{"formula": "melt-quenched amorphous Al0.36Mg0.29Hf0.25Ti0.1O1.53", "xc": "r2SCAN with HSE06's shift", "remark": "a learned potential made the glass", "theoretical Tauc gap [eV]": 4.501, "refractive index at 633 nm": 1.881}
{"formula": "melt-quenched amorphous Al0.57Hf0.24Nb0.19O1.81", "xc": "r2SCAN with HSE06's shift", "remark": "a learned potential made the glass", "theoretical Tauc gap [eV]": 4.395, "refractive index at 633 nm": 1.923}